Calculated properties

Compound & Case & Method & Remark & Result \\
\hline
α-cristobalite SiO2(101) terminated by 4.9 non-geminal single silanol groups per nm² & reaction O-SiH3* + H2O → O-SiH2(OH)* + H2 (co-reactant's ligand exchange; following O-H* + SiH3(NiPr2) → O-SiH3* + HNiPr2; the grafted Si is bonded to one O of the surface), 1.63 nm² cell & ωB97M-V//r2SCAN+rVV10 & not checked against measurements & energy of adsorption before reaction, with negative values for bound states -0.65 eV; energy of the separated products relative to the separated reactants -1.25 eV; reaction energy ΔE, separated reactants → separated products, at the most favorable site found -1.34 eV; ΔE_rxn from the separated reactants to the adsorbed products, prior to desorption -1.35 eV; E_des of the gaseous product 0.09 eV \\
bare Si(001)-2×1 surface & reaction BH3(g) → BH2* + H* (dissociative adsorption) at facing atoms of two dimer rows (bare Si and bare Si), 2.36 nm² cell & RPBE//r2SCAN+rVV10 & not checked against measurements & energy of adsorption before reaction, with negative values for bound states -1.07 eV \\